First-principles data

[PBE] NiPdSi2 [Pmn2_1], (100)-oriented surface, film thickness 3.4 Å: mean nearest-neighbor separation = 2.240 Å, slab thickness between the outermost nuclei = 1.903 Å, shortest interatomic contact = 2.192 Å
[PBE] ordered Sn0.5Si0.5O2 [P2]: lattice parameter a = 5.853 Å, b-axis length = 5.143 Å, unit-cell parameter c = 9.483 Å, density = 3.679 g/cm^3, mean nearest-neighbor separation = 1.724 Å, angle between the a and c axes of the conventional cell = 91.57 degrees
[PBE] IrRu2 [Immm], (100)-oriented surface, film thickness 5.4 Å: density of states within about 0.2 eV of the Fermi energy = 1.305 states/eV per atom
[LDA] Sb2SeTe2 [Pm], sheet, 1 layer (remark: doubtful): E_vac − E_VBM = 5.4 eV
[PBE+D3(BJ)] ReMoS4 [Pm], sheet, thickness of 4 layers: cleavage energy Ecl = 0.6 J m-2
[SCAN] rock-salt TaC [Fm-3m]: density of states within about 0.2 eV of the Fermi energy = 0.303 states/eV per atom, mean Fermi velocity ⟨vF⟩ = 10.07 10⁵ m/s
[rev-vdW-DF2] Cd2SbTaAs4 [Pmm2], Si substituting for As (next to 2 Cd and 2 Sb), 1 in 16 (remark: doubtful: it includes the strain energy of another functional's geometry): energy of substitution = 0.6 eV
[r²SCAN] MoTaN2 [P-3m1], (10-10)-oriented surface, film thickness 9.9 Å: density of states within about 0.2 eV of the Fermi energy = 0.366 states/eV per atom
[LDA] tetragonal SnO, neutral native tin interstitial, oxygen-rich, 32 atoms/cell: defect formation energy = 6.8 eV
[LDA] AsN [Cmc2_1], sheet, thickness of 2 layers: E_vac − E_VBM = 5.1 eV
[PBE] Ni3Si [P4/mmm], (001) biaxial strain, ε∥ = +2%: density of states within about 0.4 eV of the Fermi energy = 0.530 states/eV per atom
[MACE-MPA-0+D3(BJ) (machine-learned potential)] ordered W0.5Mo0.5Se1.5Te0.5 [Imm2], neutral vacant molybdenum site, 24-atom host supercell, chemical potentials taken from the elemental phases: defect formation energy = 3.7 eV
[PBE] ordered Mg0.125Zn0.875O [P3m1], neutral vacant zinc site (site 4 of 7), 48-atom host supercell, chemical potentials taken from the elemental phases: defect formation energy = 5.3 eV
[PBEsol] TiOHCl [Pmm2]: density of states within about 0.4 eV of the Fermi energy = 0.448 states/eV per atom, spin polarization ratio near the Fermi energy = -0.79 %, maximum local spin moment = 0.782 μB
[rev-vdW-DF2] MoSeTe [P6_3mc], neutral molybdenum antisite on the tellurium site, 24-atom host supercell, chemical potentials taken from the elemental phases: defect formation energy = 4.2 eV
[PBEsol] ordered Mg0.6Zn0.4O [R-3m], gallium atom occupying a zinc lattice site, 1 of 8 replaced: lattice parameter a = 3.009 Å, unit-cell parameter c = 36.81 Å, average distance from the impurity site to the 6 nearest atoms = 2.067 Å, ΔV/V (per-atom volumes) = 1.277 %